Calculated properties

1. pair of neutral Al and Se atoms in vacuum, lowest-energy state found, with respect to the isolated atoms: scalar-relativistic ωB97M-V (remark: not checked against measurements) pair interaction energy at an interatomic distance of 1.2 Å 33.49 eV, pair interaction energy at an interatomic distance of 1.3 Å 21.54 eV, pair interaction energy at an interatomic distance of 1.4 Å 13.00 eV, pair interaction energy at an interatomic distance of 1.5 Å 6.966 eV, pair interaction energy at an interatomic distance of 1.6 Å 2.815 eV, pair interaction energy at an interatomic distance of 1.8 Å -1.715 eV
2. the aqueous half-reaction [MoOF(OH)4]²⁻ + H⁺ + e⁻ ⇌ [MoF(OH)5]²⁻: ωB97M-V/SMD//B3LYP-D4 with no outer waters (remark: this method missed its lab check; the method's mean absolute error on like measurements is 0.49 V) standard potential E° vs. SHE -0.28 V
3. InGaZnO4 quenched into the amorphous state at 270 K ps⁻¹, O atom (neighbours In at 2.05 Å (which has 5 O), In at 2.05 Å (5 O), In at 2.10 Å (6 O)), pristine structure from quench run 1, 1 eV line broadening, absolute energy scale set by the measured peak of ZnO: LAK with a full core hole on r2SCAN geometries (remark: such values missed their lab check; a learned potential made the glass) oxygen K-edge XAS onset (0.25 Mb cross-section threshold) 531.20 eV, O K-edge XAS intensity-weighted average energy (IWAE, 528–548 eV) 538.54 eV, E_peak (O K-edge XAS, peak 1 of 3) 533.6 eV, O K-edge NEXAFS peak energy (2nd peak out of 3) 535.8 eV, oxygen K-edge NEXAFS peak position (3rd peak out of 3) 539.8 eV
4. amorphous InGa3Zn2O8 with an amorphous HfO2 overlayer, O atom (bonded to 2 Ga at 1.87 to 1.89 Å, 1 Zn at 2.13 Å and 1 In at 2.48 Å; 2.8 Å from the defect's centre; 5.0 Å into the amorphous InGa3Zn2O8 from the interface) at an O vacancy (charge +2; 2.5 Å into the amorphous InGa3Zn2O8 from the interface) in a stack: PBEsol ΔSCF on HSE06 geometries (remark: atoms' shifts narrowly missed their lab check; one small model of the interface; includes a wider rearrangement of the stack) O 1s core-level shift with respect to the mean binding energy in the interior of a-InGa3Zn2O8 without the defect 0.93 eV, O 1s binding energy shift due to initial-state effects, relative to the line averaged over the interior of the amorphous InGa3Zn2O8 before the defect is introduced 1.05 eV, final-state shift ΔE_FS(O 1s) vs. the mean line inside a-InGa3Zn2O8 without the defect -0.12 eV
5. Mg-substituted wurtzite GaN, 6.25% on cation sites, with 2.08% of N sites vacant to compensate, zero pressure, one Ga45Mg3N47 SQS: r2SCAN+rVV10 (remark: not checked against measurements) longitudinal wave velocity along the c axis at constant electric displacement 8.00 km/s
6. NH2/NH-terminated amorphous Si3N4 (4.3 NH2/nm², 4.3 NH/nm²), reaction [C5HF6O2]* + Ru(EtCp)2 → EtCp* + [C5HF6O2]Ru(EtCp) (Ru(EtCp)2 = bis(ethylcyclopentadienyl)ruthenium) at a full inhibitor layer of hexafluoroacetylacetone (enol) (bound by Hhfac + NH2* → C5HO2F6* + NH3; 1.7 per nm²), less one molecule per cell,, 1.16 nm² surface unit cell: HSE06-D3(BJ)//r2SCAN+rVV10 (remark: not checked against measurements; from a constrained structure, not a true saddle; its edge-sharing tetrahedra may be unusually reactive; one patch of a glass that a learned potential made; the slab has a lower form) TS energy relative to separated reactants 4.96 eV, activation energy E_a referenced to the adsorbed state 6.24 eV
7. amorphous Ga-Zn mixed oxide with a molar Ga-to-Zn ratio of 2:1, O atom (bonded to 2 Ga and 2 Zn at 1.87 to 2.09 Å), quenched sample no. 2, free of defects: HSE06 on r2SCAN geometries (remark: such values missed their lab check; a learned potential made the glass) C_Q (e²qQ/h) of ¹⁷O 3.53 MHz
8. pair of neutral Br and Lu atoms in vacuum, lowest state found, repulsive part of V(R), classical collision of moving Br with stationary Lu, lab-frame projectile energy: scalar-relativistic r2SCAN (remark: not checked against measurements) nuclear stopping cross section per target atom at a projectile energy of 146 eV 308 eV Å², nuclear stopping cross section per target atom at a projectile energy of 437 eV 581 eV Å², nuclear stopping cross section per target atom at a projectile energy of 1457 eV 1080 eV Å², nuclear stopping cross section per target atom at a projectile energy of 4370 eV 1810 eV Å²
9. WCl5 adsorbed on non-crystalline SiO2 after drying, with strained, exposed Si atoms and 1.4 free OH per square nanometre, molecular adsorbate, areal density 0.69 nm⁻²: r2SCAN+rVV10 (remark: one small patch, and a learned potential made the glass; the surface is metastable, as it has a lower form; at best metastable, as a reacted form is lower in r2SCAN+rVV10; a bond of the surface opens) substrate deformation energy E_def,sub 2.20 eV, adsorbate contribution to the deformation energy 0.98 eV, interaction energy of adsorbate and substrate frozen in their adsorbed geometries -4.52 eV, nonlocal correlation contribution to the adsorption energy (dispersion) -0.59 eV, ΔZPE of adsorption 0.03 eV, maximum harmonic frequency of the adsorbate 386 cm⁻¹
10. B at the Σ7 (321)[-111] symmetric tilt grain boundary in bcc W, areal solute density 1/0.94 nm⁻²: r²SCAN (remark: not checked against measurements) ΔE_seg,FS from interstitial bulk W, minimum-energy site on either fracture surface, negative if bound -2.77 eV
11. atomic O adsorbed on Co/Si-terminated CoSi(100) precovered with 15.4 Si per nm², 1.17 nm² cell: rev-vdW-DF2 shortest interfacial O–Si bond, adsorbate O to surface Si 1.70 angstrom
12. an extra Ca atom in amorphous InGaZnO4, charge +2, mean over cells: r2SCAN+rVV10 on r2SCAN geometries (remark: not checked against measurements; a learned potential made the glass; a lower path may be missing) E_m for migration 10 Å away from the lowest-energy site 2.98 eV